DFT results

BN (F-43m), vanadium (V, which isn't a vacancy) on B's site, charge +1, spin 1/2, about D2d symmetry, nucleus: B with 4 N at 1.54 to 1.57 Å, 2.62 Å from the atom with the most spin, mean of 4 alike by HSE06 -> quadrupole coupling eQVzz/h of ¹¹B 0.58 MHz, field-gradient asymmetry η 0.83, net spin on the atom (in its Voronoi cell) 0.000 electrons
wurtzite aluminum nitride, B on the Al site next to Sc on the Al site, charge -1, spin 1/2, about C1 symmetry, nucleus: B with 4 N at 1.55 to 1.72 Å, part of the defect, 3.14 Å from the atom with the most spin by HSE06 -> quadrupole coupling eQVzz/h of ¹¹B -1.00 MHz, field-gradient asymmetry η 0.46, net spin on the atom (in its Voronoi cell) 0.028 electrons, net s spin on the atom (in its PAW sphere) 0.011 electrons, net p spin on the atom (in its PAW sphere) 0.016 electrons
hafnon (hafnium orthosilicate), B on the Si site next to Y on the Hf site, charge -1, spin 1/2, about Cs symmetry, nucleus: B with 4 O at 1.46 to 1.49 Å, part of the defect, 1.48 Å from the atom with the most spin by r2SCAN on HSE06 geometries -> quadrupole coupling eQVzz/h of ¹¹B 0.77 MHz, net spin on the atom (in its Voronoi cell) -0.014 electrons